Simulation summary

According to HSE06 hybrid DFT, N on O's site next to interstitial Cu in alpha-quartz SiO2 in P3221 (charge +1, spin 1/2, about C1 symmetry, nucleus: O with 2 Si at 1.63 to 1.67 Å and 1 Cu at 2.31 Å, 2.31 Å from the atom with the most spin) has a principal ¹⁷O hyperfine value (smallest in size) of -19.9 MHz, a principal ¹⁷O hyperfine value (middle in size) of -20.2 MHz, a principal ¹⁷O hyperfine value (largest in size) of -42.9 MHz and a core-polarization part of the isotropic ¹⁷O hyperfine coupling of 5.50 MHz. According to HSE06 hybrid DFT, a pair made of an oxygen vacancy and a substitutional fluorine impurity at the oxygen site in baddeleyite-type hafnium oxide (charge -2, spin 1/2, on the O site with 4 Hf at a mean 2.20 Å and the O site with 3 Hf at a mean 2.08 Å, about C1 symmetry, nucleus: O with 4 Hf at 2.10 to 2.26 Å, 2.2 Å from the atom with the most spin) has a principal ¹⁷O hyperfine value (smallest in size) of -0.20 MHz, a principal ¹⁷O hyperfine value (middle in size) of -1.02 MHz, a principal ¹⁷O hyperfine value (largest in size) of -8.38 MHz and a core-polarization part of the isotropic ¹⁷O hyperfine coupling of 1.72 MHz.